{"compound": "Ti3Co3RuAl", "space_group": "C222_1", "method": "DFT-r2SCAN", "magnetic moment [μB per atom]": 0.25}
{"compound": "W2RuPt9", "space_group": "P4/mmm", "method": "DFT-PBEsol", "density of states within about 0.4 eV of the Fermi level [states/eV per atom]": 1.156, "shear modulus (Hill average) [GPa]": 111.2, "Young's modulus (Hill average) [GPa]": 297.0, "elastic constant C11 [GPa]": 403.6, "elastic constant C12 [GPa]": 247.0, "elastic constant C13 [GPa]": 249.3}
{"compound": "Fr2AsOF5", "space_group": "I4mm", "system": "at 1.5 GPa", "method": "DFT-HSE06", "volume [Å³ per atom]": 20.9}
{"compound": "Pd2Ni2GeSi", "space_group": "P4mm", "method": "DFT-HSE06", "density of states within about 0.2 eV of the Fermi level [states/eV per atom]": 0.107}
{"compound": "Hg4As3P5", "space_group": "P1", "method": "optB88-vdW", "calculated smallest direct gap [eV]": 0.804}
{"compound": "NaZn2AlSe4", "space_group": "Aem2", "method": "DFT-PBEsol", "remark": "doubtful", "hole mass (harmonic mean over directions) [m_e]": 1.144}
{"compound": "YNiSi", "space_group": "I4_1md", "method": "SevenNet-0 (machine-learned potential)", "elastic constant C44 [GPa]": 29.66, "Poisson's ratio (Hill average)": 0.374, "longitudinal speed of sound in a polycrystal [km/s]": 5.049, "transverse speed of sound in a polycrystal [km/s]": 2.268, "elastic Debye temperature [K]": 290.0}
{"compound": "SnGeSSe", "space_group": "Pm", "system": "+0.75% [100]/[001] shear strain", "method": "rev-vdW-DF2", "hole mass (harmonic mean over directions) [m_e]": 0.279, "energy relative to the unstrained cell [meV/atom]": 0.077, "shear stress [GPa]": 0.130}
{"compound": "C4H20Cl6Ir2O6", "space_group": "P-1", "method": "r²SCAN+D3(BJ)", "longest distance from H to its first shell of neighbours [Å]": 1.090}
{"compound": "MnTiSb2", "space_group": "P-3m1", "method": "AM05", "density of states within about 0.2 eV of the Fermi level [states/eV per atom]": 0.712, "mean Fermi velocity [10⁵ m/s]": 3.578, "spin polarisation near the Fermi level [%]": 4.17, "largest spin moment on one atom [μB]": 3.476}
{"compound": "CaIn2As", "space_group": "P4/mmm", "method": "DFT-HSE06", "lowest optical phonon at the zone centre (negative if imaginary) [cm⁻¹]": -88.03}
{"compound": "HfTiVTe6", "space_group": "P3m1", "method": "PBEsol+DMFT", "calculated band gap [eV]": 0.00}